{"formula": "In substituting for P near the interface between Al2O3 and In-terminated InP(001)", "case": "4.7 Å into the InP from interface 2, the lower cation-terminated (001) face of InP against Al2O3, at a site bonded to 4 In", "xc": "DFT (r2SCAN)", "remark": "one site in one model; a metastable level in HSE06; the same calculation in HSE06 missed its lab check", "Et − Ev (+2/+1), InP [eV]": 0.18, "Et − Ev (+1/0), InP [eV]": 0.30}